PBE0-D3(BJ)//ωB97X-D3(BJ) run on gaseous RuH4⁺, doublet, rearranged, cation of: ruthenium tetrahydride finished: electronic energy of the S = 3/2 state relative to the S = 1/2 state = 0.14 eV
B2GP-PLYP-D3(BJ)//ωB97X-D3(BJ) run on gaseous ZrMeCl⁻, doublet, anion of: chloro(methyl)zirconium (remark: spin-contaminated) finished: electronic energy of the S = 3/2 state relative to the S = 1/2 state = 0.35 eV
r²SCAN-D4//ωB97X-D3(BJ) run on gaseous TiCl(NH2)⁻, doublet, anion of: amidochlorotitanium finished: electronic energy of the S = 3/2 state relative to the S = 1/2 state = 0.00 eV
B2GP-PLYP-D3(BJ)//ωB97X-D3(BJ) run on gaseous RhCp(NCMe)⁻, doublet, anion of: (acetonitrile)(cyclopentadienyl)rhodium finished: electronic energy of the S = 3/2 state relative to the S = 1/2 state = 0.39 eV
PBE0-D3(BJ)//ωB97X-D3(BJ) run on gaseous ZrF, name: zirconium monofluoride (remark: a ground state's spin is unsure) finished: electronic energy of the S = 3/2 state relative to the S = 1/2 state = -0.18 eV
PBE0-D3(BJ)//ωB97X-D3(BJ) run on gaseous Fe(C4H6)(CO)2⁺, doublet, cation of: (butadiene)dicarbonyliron (remark: a ground state's spin is unsure) finished: electronic energy of the S = 3/2 state relative to the S = 1/2 state = 0.17 eV
B2GP-PLYP-D3(BJ)//ωB97X-D3(BJ) run on gaseous ZrCl(NMe2)⁻, doublet, anion of: chloro(dimethylamido)zirconium finished: electronic energy of the S = 3/2 state relative to the S = 1/2 state = 0.46 eV
B2GP-PLYP-D3(BJ)//ωB97X-D3(BJ) run on gaseous RhCl2(NH2)⁺, doublet, cation of: amidodichlororhodium finished: electronic energy of the S = 3/2 state relative to the S = 1/2 state = 0.67 eV
r²SCAN-D4//ωB97X-D3(BJ) run on gaseous IrCl2(OH)⁺, doublet, cation of: dichloro(hydroxo)iridium finished: electronic energy of the S = 3/2 state relative to the S = 1/2 state = 0.38 eV
PBE0-D3(BJ)//ωB97X-D3(BJ) run on gaseous MoOCl(OH)⁻, doublet, anion of: chloro(hydroxo)oxomolybdenum finished: electronic energy of the S = 3/2 state relative to the S = 1/2 state = 0.21 eV
PBE0-D3(BJ)//ωB97X-D3(BJ) run on gaseous MoMe(CO)2, name: dicarbonyl(methyl)molybdenum finished: electronic energy of the S = 3/2 state relative to the S = 1/2 state = 0.45 eV
ωB97M-V//ωB97X-D3(BJ) run on gaseous Ta(O)H⁺, doublet, cation of: hydridooxotantalum (remark: a ground state's spin is unsure) finished: electronic energy of the S = 3/2 state relative to the S = 1/2 state = 0.14 eV